First-principles data

Compound  Symmetry  Case  Functional  Computed direct gap Eg,dir [eV]
α-cesium lead triiodide  -  -  PBE+D3(BJ)  1.119
trigonal W4S5Se3  P3m1, trigonal  under biaxial strain of -1% in the (0001) plane  PBE+D3(BJ)  1.404
La2ScAlO6  P4/mmm  -  PBEsol  2.966
In2Ga4ScAlSe12  P1  -  HSEsol  1.466
HfSn3S8  C2/m  +1.5% biaxial strain in the (100) plane, other dimensions held  TPSS  1.016
tetragonal LaTaO4 (lanthanum tantalate)  P-4m2, tetragonal  -  revTPSS  2.594
rhombohedral GaAlSb2  R3m, rhombohedral  uniaxial strain ε = -0.75% along [0001]  PBEsol  0.223
BaSrZrSnO6  F-43m  +2.4% biaxial strain in the (001) plane, other dimensions held  HSE06@PBE  5.561
monoclinic HfSSe  P2/m, monoclinic  under biaxial strain of -1.5% in the (100) plane  B3LYP  1.740
orthorhombic SnGeO4  Cmmm, orthorhombic  uniaxial strain ε = +1.6% along [100]  SCAN  1.054
monoclinic Mg2CdZnSe4  Pm, monoclinic  -  PBEsol  1.331
rhombohedral Ge3Si3N8  R3, rhombohedral  under biaxial strain of +1% in the (0001) plane  HSE06@PBE  4.135
AlGaF6  R-3  +2.25% biaxial strain in the (0001) plane  GW (G₀W₀@PBE)  10.05
alpha-GeTe  R3m  -  RPBE  0.872
triclinic La3Y3TaNbSe14  P1, triclinic  -  HSE06@PBE  1.649
ZrSn3S8  R-3m  +0.8% uniaxial strain along [0001]  WC  0.550